Simulation summary

Q: What does rev-vdW-DF2 give for the band of the O-H stretch of weakly hydrogen-bonded OH bonded to Si (the 3rd highest in wavenumber of 3 such; one mode per cell) at the reacting site after the step Hf-O-H* + TiCl4 → Hf-O-TiCl3* + HCl (earlier: HfCl4 binds at O-H and loses Cl as HCl, then H2O replaces the grafted group's Cl with OH, releasing HCl (three times)) on low-cristobalite SiO2(101) (single-silanol coverage: 4.9 nm⁻²) (simulation cell of 1.6 nm²) (remark: the product may have lower forms)?
A: The ⟨d⟩ of the stretching bonds is 0.984 Å.